Simulation summary

crystal, symmetry, theory, result
orthorhombic CuMgRhO4, Imma, r²SCAN, local magnetic moment on Cu 0.95 μ_B; local magnetic moment on Rh 0.18 μ_B
tetragonal Ni5Ga2Si, I4/mmm, r²SCAN, Ni–Ni nearest-neighbor distance 2.45 Å; shortest Ni–Si distance 2.45 Å; shortest Ni–Ga distance 2.47 Å
tetragonal Ti2PtGa, P4/mmm, r²SCAN, shortest Pt–Ga distance 2.80 Å; Ti–Ti nearest-neighbor distance 2.80 Å
tetragonal BeCdSi2As4, I-4, r²SCAN, elastic tensor component C11 119 GPa; elastic tensor component C12 50.9 GPa; elastic tensor component C13 54.3 GPa; elastic tensor component C33 118 GPa; elastic tensor component C44 58.8 GPa; elastic tensor component C66 56.6 GPa
monoclinic C6H10Cl2Cu2N2O2, C2/c, r2SCAN+rVV10, unsigned quadrupole coupling constant (QCC) of Cu 28.3 MHz; highest Cu NQR frequency 14.5 MHz; principal EFG component V_zz at the O site -3.66 ×10²¹ V/m²; (V_xx − V_yy)/V_zz at the O site 0.24; unsigned quadrupole coupling constant (QCC) of O 2.26 MHz; highest O NQR frequency 0.672 MHz
tetragonal Hf5Ru4Zn, P4/mmm, r²SCAN, Hf 5d orbital occupancy per atom 3.0; centre of gravity of the occupied Hf 5d states with respect to the Fermi energy -2.90 eV; Ru 4d orbital occupancy per atom 7.4; centre of gravity of the occupied Ru 4d states with respect to the Fermi energy -2.93 eV; Zn 3d orbital occupancy per atom 9.9; centre of gravity of the occupied Zn 3d states with respect to the Fermi energy -7.55 eV
orthorhombic LiRh3, Imm2, r²SCAN, ε_2^inter(3 eV) 14; ε_2^inter(5 eV) 5.1
Ca2NiRh2, Immm, r²SCAN, Fermi-level density of states 0.53 per eV per atom
CaPdPtIn2, P4/nmm, r²SCAN, G 17.5 GPa; elastic modulus (E) 49.2 GPa; Poisson coefficient 0.41; mass density 8.62 g/cm^3; B 84.4 GPa; universal anisotropy index A^U 1.9
orthorhombic Y5Sn4, Pnma, r²SCAN, ΔE_f -0.89 eV per atom
rhombohedral AcIClF, R3m, r2SCAN+rVV10, shortest Ac–F distance 2.53 Å; shortest Ac–Cl distance 3.05 Å; shortest Ac–I distance 3.43 Å
monoclinic Rb2DyYTe4, P2/m, r2SCAN+rVV10, "hole eff. mass (b direction) 0.38 m_0; a-axis hole mass m_h,a 0.38 m_0; m_h* (⊥ ab plane) 2.6 m_0"